First-principles data

Crystal & Symmetry & System & Theory & Work function [eV] \\
\hline
Y3Pt2Ga9 & Immm, no. 71 & (011) face, terminated by a half-occupied layer of Ga over Ga and Y & r2SCAN & 4.01 \\
V3Fe & Pm-3n, no. 223 & (100) face, terminated by V over V2Fe & r2SCAN & 3.65 \\